Calculated properties

Sr₂AgCuO₄ in C2/m, no. 12 by r2SCAN+U => calculated height of the onset of absorption above the band gap 0.03 eV, birefringence at 589 nm 2.036, refractive index at 589 nm 1.54
CsTaW₂N₆ (110) in I4₁/amd, no. 141 by DFT-r2SCAN => surface energy 0.96 J/m2
MoAl3 in Immm by DFT-r2SCAN => density 4.92 g/cm³, energy above competing phases 44 meV/atom, cohesive energy 4.42 eV/atom, states at Fermi level 0.33 per eV per atom
K3Na3Ni4O8 in P1, temperature: 300 by Boltzmann equation in r2SCAN+U (remark: without scattering by spins) => mean lattice thermal conductivity in r2SCAN+U at 300 K 1.45 W/(m K), lattice thermal conductivity in its worst direction at 300 K by the Boltzmann equation in r2SCAN+U 0.67 W/(m K), ratio of the best direction's lattice thermal conductivity to the worst's at 300 K by the Boltzmann equation in r2SCAN+U 3.51
Nb₄VC₅ (001) in I4/m, no. 87 by DFT-r2SCAN => surface energy 1.49 J/m2
Zn₂TeSe in P4̄m2, no. 115, temperature: 300 by Boltzmann equation in PET-MAD, on a structure that the potential relaxed and DFT didn't => mean lattice thermal conductivity at 300 K by the Boltzmann equation in a learned potential 15.45 W/(m K), lattice thermal conductivity in its best direction at 300 K by the Boltzmann equation in a learned potential 15.64 W/(m K), lattice thermal conductivity in its worst direction at 300 K by the Boltzmann equation in a learned potential 15.07 W/(m K), ratio of the best direction's lattice thermal conductivity to the worst's at 300 K by the Boltzmann equation in a learned potential 1.04, mean lattice thermal conductivity with one isotope of each element at 300 K by the Boltzmann equation in a learned potential 16.13 W/(m K), mean width of the phonons, as a share of their frequency, at 300 K by the Boltzmann equation in a learned potential 0.91 %
Mg2Ga2(CN2)5 in P-1 by r2SCANh => volume 11.0 Å³/atom
Ir2Si in Fm-3m, (110) surface by DFT-r2SCAN => work function 5.06 eV
YZr₂Ni₃InBi₂ in Imm2, no. 44 by r2SCAN+rVV10 => density 8.91 g/cm³, energy above competing phases 38 meV/atom, cohesive energy 4.92 eV/atom
Pb₇Mn₂Si₆O₂₁ in R32, no. 155 by DFT-r2SCAN => volume 14.4 Å³/atom
Zn₂SiS₂ (001) in Cm, no. 8 by DFT-r2SCAN => surface energy 0.84 J/m2
RhGa₆ in C2/c, no. 15 by DFT-r2SCAN => volume 16.8 Å³/atom
Ca2InS3 in P-3m1 by r2SCAN+rVV10, from the optical spectrum => plasma energy of the free electrons 0.95 eV
A15 Mo₃Ge by DFT-r2SCAN => formation energy -0.15 eV/atom; vs experimental value: formation enthalpy = -21 kJ/mol
Ta₂Ru₄ZnSi in P4/mmm, no. 123 by r2SCAN+rVV10 => shear modulus 138 GPa, Young's modulus 355 GPa
Bi₄WO₈Te in Pnc2, no. 30, gap: own, wavelength: 248, period: 100, width: 30, height: 150 by Meep, on r2SCAN => wire-grid extinction ratio at 248 nm 41.1 dB, wire-grid transmittance at 248 nm 42 %